{"formula": "(11-20) AlBN2 surface", "sg": "P3m1", "case": "5.7 Å thin film", "xc": "LDA", "remark": "doubtful: it includes the strain energy of another functional's geometry", "surface energy [J/m2]": 1.00}
{"formula": "(0 0 1) Ta2NbC3 surface", "sg": "I4/mmm", "case": "20.0 Å thin film", "xc": "PBEsol", "surface energy [J/m2]": 1.66}
{"formula": "PVO4", "sg": "I-4", "case": "(100) surface, 7.9 Å film", "xc": "PET-OMat-S (machine-learned potential)", "surface energy [J/m2]": 0.66}
{"formula": "(11-20) Cd3S2Se surface", "sg": "P3m1", "case": "4.3 Å thin film", "xc": "revPBE", "remark": "doubtful: it includes the strain energy of another functional's geometry", "surface energy [J/m2]": 0.19}
{"formula": "(0 0 1) Al surface", "case": "10.1 Å thin film", "xc": "SCAN", "surface energy [J/m2]": 1.10, "experimental value": "Al (fcc, Fm-3m): mean surface energy = 1.1 J/m²"}
{"formula": "cuprite (Cu2O)", "case": "(1 1 1) slab, 9.7 Å thin film", "xc": "PET-OMat-S (machine-learned potential)", "surface energy [J/m2]": 0.81}
{"formula": "(1 1 0) L10 NiZn surface", "case": "11.5 Å thin film", "xc": "SevenNet-l3i5 (machine-learned potential)", "surface energy [J/m2]": 1.45}
{"formula": "(11-20) ScHgGaO4 surface", "sg": "R3m", "case": "6.7 Å thin film", "xc": "PBE", "remark": "doubtful: it includes the strain energy of another functional's geometry", "surface energy [J/m2]": 0.75}
{"formula": "(10-10) CoCu surface", "sg": "P-3m1", "case": "6.4 Å thin film", "xc": "MEAM (force field)", "surface energy [J/m2]": 1.59}
{"formula": "frohbergite (FeTe2)", "case": "(0 0 1) slab, 3.8 Å thin film", "xc": "PBEsol", "surface energy [J/m2]": 0.95}
{"formula": "zinc-blende GaP", "sg": "F-43m", "case": "(110) surface, 3.8 Å film", "xc": "PET-OMat-S (machine-learned potential)", "surface energy [J/m2]": 0.58, "experimental value": "surface energy = 1.9 J/m² (zinc-blende, (110) face)"}
{"formula": "(0 1 0) Si2N2O surface", "sg": "Cmc21", "case": "11.1 Å thin film", "xc": "vdW-DF-cx", "remark": "doubtful: it includes the strain energy of another functional's geometry", "surface energy [J/m2]": 2.36}
{"formula": "(11-20) MgScGaO4 surface", "sg": "R3m", "case": "5.0 Å thin film", "xc": "SevenNet-0 (machine-learned potential)", "surface energy [J/m2]": 1.26}
{"formula": "(0 1 0) TaNbAsP surface", "sg": "Imm2", "case": "10.2 Å thin film", "xc": "PET-MAD-S 1.6 (machine-learned potential)", "surface energy [J/m2]": 2.59}
{"formula": "PtAu", "sg": "R-3m", "case": "(11-20) surface, 8.4 Å film", "xc": "EAM (force field)", "surface energy [J/m2]": 0.88}
{"formula": "(1 1 0) ordered CdS0.5Se0.5 surface", "sg": "P4/mmm", "case": "8.3 Å thin film", "xc": "LDA", "surface energy [J/m2]": 0.45}